Simulation summary

Crystal, Space group, Theory, Formation energy [eV per atom]
V3O2Te4, C2/m, r2SCAN+rVV10, -1.10
AlPdGd, Pnma, DFT-r2SCAN, -0.86